Calculated properties

At the binary-encounter-Bethe (BEB) theory on G0W0 levels//ωB97X-D3(BJ) level, gaseous ZnMe(OSiH3) (name: methyl(siloxo)zinc) (remark: not checked against measurements) shows a total electron-impact ionization cross section Q_ion(100 eV) of 11.5 Å², a total electron-impact ionization cross section Q_ion(200 eV) of 9.66 Å², a total electron-impact ionization cross section Q_ion(500 eV) of 6.11 Å² and a total electron-impact ionization cross section Q_ion(1000 eV) of 3.86 Å².
At the binary-encounter-Bethe (BEB) theory on G0W0 levels//ωB97X-D3(BJ) level, gaseous SiH2Br2 (name: dibromosilane) (remark: not checked against measurements) shows a total electron-impact ionization cross section Q_ion(100 eV) of 11.4 Å², a total electron-impact ionization cross section Q_ion(200 eV) of 8.43 Å², a total electron-impact ionization cross section Q_ion(500 eV) of 4.67 Å² and a total electron-impact ionization cross section Q_ion(1000 eV) of 2.77 Å².
According to binary-encounter-Bethe (BEB) theory on G0W0 levels//ωB97X-D3(BJ), gaseous CH2Br2 (name: dibromomethane) (remark: not checked against measurements) has a total electron-impact ionization cross section Q_ion(100 eV) of 10.6 Å², a total electron-impact ionization cross section Q_ion(200 eV) of 7.95 Å², a total electron-impact ionization cross section Q_ion(500 eV) of 4.47 Å² and a total electron-impact ionization cross section Q_ion(1000 eV) of 2.66 Å².
At the binary-encounter-Bethe (BEB) theory on G0W0 levels//ωB97X-D3(BJ) level, gaseous TiCl4(CO) (name: carbonyltetrachlorotitanium) (remark: not checked against measurements) shows a total electron-impact ionization cross section Q_ion(100 eV) of 19.0 Å², a total electron-impact ionization cross section Q_ion(200 eV) of 15.0 Å², a total electron-impact ionization cross section Q_ion(500 eV) of 8.79 Å² and a total electron-impact ionization cross section Q_ion(1000 eV) of 5.33 Å².
According to binary-encounter-Bethe (BEB) theory on Hartree-Fock orbitals with an ωB97M-V threshold, gaseous YCl2(OtBu) (name: (tert-butoxo)dichloroyttrium) (remark: not checked against measurements) has a total electron-impact ionization cross section Q_ion(100 eV) of 21.2 Å², a total electron-impact ionization cross section Q_ion(200 eV) of 16.9 Å², a total electron-impact ionization cross section Q_ion(500 eV) of 9.91 Å² and a total electron-impact ionization cross section Q_ion(1000 eV) of 6.01 Å².
At the binary-encounter-Bethe (BEB) theory on G0W0 levels//ωB97X-D3(BJ) level, gaseous TiCl3(NHMe) (name: trichloro(methylamido)titanium) (remark: not checked against measurements) shows a total electron-impact ionization cross section Q_ion(100 eV) of 18.5 Å², a total electron-impact ionization cross section Q_ion(200 eV) of 14.6 Å², a total electron-impact ionization cross section Q_ion(500 eV) of 8.48 Å² and a total electron-impact ionization cross section Q_ion(1000 eV) of 5.12 Å².
According to binary-encounter-Bethe (BEB) theory on G0W0 levels//ωB97X-D3(BJ), gaseous ScCl2(OSiMe3) (name: dichloro(trimethylsiloxo)scandium) (remark: not checked against measurements) has a total electron-impact ionization cross section Q_ion(100 eV) of 23.8 Å², a total electron-impact ionization cross section Q_ion(200 eV) of 18.6 Å², a total electron-impact ionization cross section Q_ion(500 eV) of 10.8 Å² and a total electron-impact ionization cross section Q_ion(1000 eV) of 6.53 Å².
At the binary-encounter-Bethe (BEB) theory on G0W0 levels//ωB97X-D3(BJ) level, gaseous CrCl4 (name: chromium tetrachloride) (remark: not checked against measurements) shows a total electron-impact ionization cross section Q_ion(100 eV) of 15.9 Å², a total electron-impact ionization cross section Q_ion(200 eV) of 12.7 Å², a total electron-impact ionization cross section Q_ion(500 eV) of 7.47 Å² and a total electron-impact ionization cross section Q_ion(1000 eV) of 4.53 Å².
At the binary-encounter-Bethe (BEB) theory on G0W0 levels//ωB97X-D3(BJ) level, gaseous NHiPr (name: isopropylaminyl radical) (remark: not checked against measurements) shows a total electron-impact ionization cross section Q_ion(100 eV) of 10.7 Å², a total electron-impact ionization cross section Q_ion(200 eV) of 8.53 Å², a total electron-impact ionization cross section Q_ion(500 eV) of 5.01 Å² and a total electron-impact ionization cross section Q_ion(1000 eV) of 3.03 Å².
At the binary-encounter-Bethe (BEB) theory on G0W0 levels//ωB97X-D3(BJ) level, gaseous TeO(OH)2 (name: dihydroxooxotellurium) (remark: not checked against measurements) shows a total electron-impact ionization cross section Q_ion(100 eV) of 9.77 Å², a total electron-impact ionization cross section Q_ion(200 eV) of 8.13 Å², a total electron-impact ionization cross section Q_ion(500 eV) of 4.96 Å² and a total electron-impact ionization cross section Q_ion(1000 eV) of 3.05 Å².
At the binary-encounter-Bethe (BEB) theory on G0W0 levels//ωB97X-D3(BJ) level, gaseous Si(CF3)F (name: fluoro(trifluoromethyl)silicon) (remark: not checked against measurements) shows a total electron-impact ionization cross section Q_ion(100 eV) of 8.98 Å², a total electron-impact ionization cross section Q_ion(200 eV) of 8.02 Å², a total electron-impact ionization cross section Q_ion(500 eV) of 5.20 Å² and a total electron-impact ionization cross section Q_ion(1000 eV) of 3.29 Å².
According to binary-encounter-Bethe (BEB) theory on G0W0 levels//ωB97X-D3(BJ), gaseous OsCl4 (name: osmium tetrachloride) (remark: not checked against measurements; a ground state's spin is unsure) has a total electron-impact ionization cross section Q_ion(100 eV) of 18.2 Å², a total electron-impact ionization cross section Q_ion(200 eV) of 14.2 Å², a total electron-impact ionization cross section Q_ion(500 eV) of 8.19 Å² and a total electron-impact ionization cross section Q_ion(1000 eV) of 4.93 Å².
According to binary-encounter-Bethe (BEB) theory on G0W0 levels//ωB97X-D3(BJ), gaseous YCl3(NCMe) (name: (acetonitrile)trichloroyttrium) (remark: not checked against measurements) has a total electron-impact ionization cross section Q_ion(100 eV) of 20.5 Å², a total electron-impact ionization cross section Q_ion(200 eV) of 15.9 Å², a total electron-impact ionization cross section Q_ion(500 eV) of 9.18 Å² and a total electron-impact ionization cross section Q_ion(1000 eV) of 5.52 Å².
According to binary-encounter-Bethe (BEB) theory on G0W0 levels//ωB97X-D3(BJ), gaseous Ta(iPr)F4 (name: tetrafluoro(isopropyl)tantalum) (remark: not checked against measurements) has a total electron-impact ionization cross section Q_ion(100 eV) of 16.7 Å², a total electron-impact ionization cross section Q_ion(200 eV) of 14.4 Å², a total electron-impact ionization cross section Q_ion(500 eV) of 9.06 Å² and a total electron-impact ionization cross section Q_ion(1000 eV) of 5.65 Å².